- methylated amorphous SiO2 (a model of SiOCH), with 2.8 Si-CH3 and 1.4 OH per nm², reaction O-[C4H12NSi]* + Ru(EtCp)2 → O-Ru(EtCp)* + [C4H12NSi]EtCp (Ru(EtCp)2 = bis(ethylcyclopentadienyl)ruthenium) at a full inhibitor layer of bis(dimethylamino)dimethylsilane (bound by SiMe2(NMe2)2 + H* → SiC4H12N* + C2H7N; 0.7 per nm²), 1.45 nm² cell, gas at 10 Pa: transition-state theory on rev-vdW-DF2//r2SCAN+rVV10 (remark: not checked against measurements; a higher saddle may lie on the way; from a constrained structure, not a true saddle; one patch of a glass that a learned potential made; the slab may have a lower form; with estimated vibrations) log10 of the net rate per site in s⁻¹ at 150 °C, ignoring competing reactions -38.5, log10 of the net rate per site in s⁻¹ at 250 °C, ignoring competing reactions -31.4, log10 of the net rate per site in s⁻¹ at 350 °C, ignoring competing reactions -26.5